glassy Ge10Sb28Se42S20 (at.%) by r²SCAN (remark: a learned potential made the glass) => zero-frequency dielectric constant 18.1
glassy (SiO2)0.45(Ga2O3)0.217(In2O3)0.171(Al2O3)0.163 by r²SCAN+rVV10 (remark: a learned potential made the glass) => density (d) 4.314 g/cm³, E-modulus 98.4 GPa, average cation coordination 4.60, mean bond length 1.876 angstrom, formation energy per atom -2.49 eV/atom